First-principles data

Sn2TiPb3O9 (space group P3m1, trigonal), neutral V_{Sn} (site 1 of 2), simulation box of 30 atoms | r²SCAN | mean outward shift of the defect site's first shell of neighbours: 0.121 Å | largest shift of a host atom: 0.710 Å
Zn2IrMgO6 (space group R3, rhombohedral), neutral V_{Ir}, supercell size: 40 atoms, reference: pure elements | MACE-MPA-0 (machine-learned potential) | formation energy: 7.16 eV
Co4GaSe8 (space group F-43m), (001) surface, 15.0 Å film | r²SCAN | work function: 5.38 eV
MnCN2 (space group R-3m), S substituting for N, 1 in 16 | PBEsol+DMFT | largest lasting moment of a d shell in the paramagnet: 4.778 μB | largest instantaneous moment of a d shell: 4.801 μB
GaTeSiAs (space group P3m1, trigonal) | r2SCAN+D4 | hole mass (harmonic mean over directions): 0.257 m_e
AgPd3Se6 (space group R3, rhombohedral), Te_{Se} (site 1 of 2), 1 of 24 replaced | optB88-vdW (remark: doubtful) | density of states within about 0.4 eV of the Fermi level: 0.479 states/eV per atom
W3As5Br (space group Cm, monoclinic), distant pair | GGA-PBEsol | density of states within about 0.4 eV of the Fermi level: 0.542 states/eV per atom | interaction energy of the pair (negative for attraction): -0.321 eV
CuAgF6 (space group R-3, rhombohedral), (11-20) surface plane, film 7.9 angstroms in thickness | HISS | computed smallest direct gap: 2.204 eV | largest spin moment on one atom: 0.110 μB
AgPd2Sb (space group Fm-3m, cubic) | GGA-PBEsol | bulk modulus: 146 GPa
AuRh2Mg8 (space group C2/m, monoclinic), (001) surface plane, film 6.2 angstroms in thickness | HSE (remark: doubtful: it includes the strain energy of another functional's geometry) | surface energy: 1.11 J/m2
Zr2Ir3PtSi4 (space group P-4m2) | GGA-PBEsol | density of states within about 0.4 eV of the Fermi level: 0.383 states/eV per atom
MoTi (space group Pmmn, orthorhombic), (100) surface plane, film 4.4 angstroms in thickness | HSE | work function: 4.50 eV
OsZrAs (space group P31m, trigonal), neutral C_{i}, supercell size: 27 atoms, reference: pure elements | HSE (remark: doubtful: it includes the strain energy of another functional's geometry) | formation energy: 0.81 eV
NiUAs2 (space group P4/nmm, tetragonal), neutral As_{i}, simulation box of 32 atoms | N12 | density of states within about 0.4 eV of the Fermi level: 1.444 states/eV per atom | net spin moment of the cell: 0.020 μB | largest spin moment on one atom: 1.829 μB
Na5HCl4 (space group I4/mmm), (100) surface, 7.8 Å film | PBEsol+D3(BJ) | ionization potential: 5.22 eV
Al3Dy, (111) surface slab, slab thickness of about 7 Å | DFT-LDA (remark: doubtful) | spin polarisation near the Fermi level: -78.66 %